{"formula": "InMoO4 (010) surface", "sg": "Cmmm, no. 65", "case": "O-terminated, with InMoO2 beneath, from the bulk band edges", "xc": "r²SCAN+U", "IP [eV]": 6.32}
{"formula": "TiSe3 (titanium triselenide)", "sg": "P21/m, no. 11", "case": "(100) facet, Se-terminated, with Ti beneath, from the bulk band edges", "xc": "r²SCAN+rVV10", "IP [eV]": 4.76}
{"formula": "CH3NH3AsO2·H2O (100) surface", "sg": "P21, no. 4", "case": "terminated by a half layer of H, with a half layer of H, C (out of CN), N (out of CN), a half layer of H, a half layer of H and O beneath, from the bulk band edges", "xc": "HSE06", "IP [eV]": 4.59}
{"formula": "AgCuHgSiSe4 (101) surface", "sg": "I-4, no. 82", "case": "terminated by a half layer of Hg, with Se beneath, from the bulk band edges", "xc": "HSE06", "IP [eV]": 5.56}
{"formula": "CuNb3O8", "sg": "P21/c", "case": "(10-1) surface, ending in 4 O over Nb, from the bulk band edges", "xc": "HSE06", "IP [eV]": 6.24}
{"formula": "HgZnS2", "sg": "Cm", "case": "(30-1) surface, ending in S over Hg2Zn2S3, from the bulk band edges", "xc": "r2SCAN", "IP [eV]": 5.96}
{"formula": "Dy2ZrS5", "sg": "Pnma", "case": "(100) surface, ending in half a plane of Zr2S2 over 2 S, from the bulk band edges", "xc": "r2SCAN", "remark": "4f levels left out", "IP [eV]": 5.54}
{"formula": "K2SrNb6Cl18", "sg": "R-3", "case": "(10-11) surface, ending in half a plane of Sr over Cl, from the bulk band edges", "xc": "HSE06", "IP [eV]": 5.30}